## amorphous HfO2 with 6.7 OH per nm², (cyclopentadienyl)trimethoxohafnium adsorbed on a full inhibitor layer of acetic acid (bound by AcOH + OH* → C2H3O2* + H2O; 6.7 per nm²), less one molecule per cell,, 1.19 nm² cell
transition-state theory on rev-vdW-DF2//r2SCAN+rVV10 results
remark: not checked against measurements; one patch of a glass that a learned potential made; with estimated vibrations
log10 of the rate constant of molecular desorption in s⁻¹ (150 °C): 12.1